Calculations on Ga6Se5S (Cm) with PBE+D3(BJ) yield a Ga-site bond length averaged over the 4 nearest neighbours of 2.451 Å. With DFT-PBEsol, we obtain for Ga2AlP3 (Cc) a Ga-site bond length averaged over the 4 nearest neighbours of 2.357 Å. Calculations on Ga5P3As2 (Cm) with DFT-PBEsol yield a Ga-site bond length averaged over the 4 nearest neighbours of 2.393 Å. Calculations on AlGa₅P₆ (Pm, no. 6) with DFT-PBE yield a Ga-site bond length averaged over the 4 nearest neighbours of 2.384 Å. Calculations on Ga3PAsSb (Cm) with DFT-PBE yield a Ga-site bond length averaged over the 4 nearest neighbours of 2.527 Å. Calculations on GaIMgSe₂ (P2/m, no. 10) with DFT-PBEsol yield a Ga-site bond length averaged over the 4 nearest neighbours of 2.507 Å. With DFT-PBE, we obtain for Ga4PAs2Sb (Pm) a Ga-site bond length averaged over the 4 nearest neighbours of 2.517 Å. Calculations on AsGa₇P₆ (Cm, no. 8) with DFT-PBEsol yield a Ga-site bond length averaged over the 4 nearest neighbours of 2.369 Å. With DFT-PBEsol, we obtain for CdGa2SnSb4 (Cm) a Ga-site bond length averaged over the 4 nearest neighbours of 2.685 Å. Calculations on Cl₂CuF₂Ga (P4mm, no. 99) (with the lattice vectors of CuInF₂Cl₂) with PBE+D3(BJ) (remark: doubtful) yield a Ga-site bond length averaged over the 4 nearest neighbours of 1.947 Å. Calculations on Al₅As₃GaP₃ (Cm, no. 8) with DFT-PBE yield a Ga-site bond length averaged over the 4 nearest neighbours of 2.452 Å. Calculations on Ga₂Mg₃N₄ (C2/c, no. 15) with DFT-PBE yield a Ga-site bond length averaged over the 4 nearest neighbours of 1.993 Å. Calculations on Ga₅InN₆ (Cm, no. 8) with DFT-r2SCAN yield a Ga-site bond length averaged over the 4 nearest neighbours of 1.964 Å. Calculations on AsGa₆P₄Sb (Cm, no. 8) with DFT-PBE yield a Ga-site bond length averaged over the 4 nearest neighbours of 2.455 Å. With DFT-PBEsol, we obtain for As₂GaIn₄Sb₃ (Cm, no. 8) a Ga-site bond length averaged over the 4 nearest neighbours of 2.616 Å. With DFT-r2SCAN, we obtain for As₂Ga₃Sb (Cm, no. 8) a Ga-site bond length averaged over the 4 nearest neighbours of 2.526 Å.